First-principles data

We ran PW91 on GeO2 (P3121) (at 6 GPa) and found that its relative enthalpy ΔH vs. the P6222 polymorph is -186.4 meV/atom.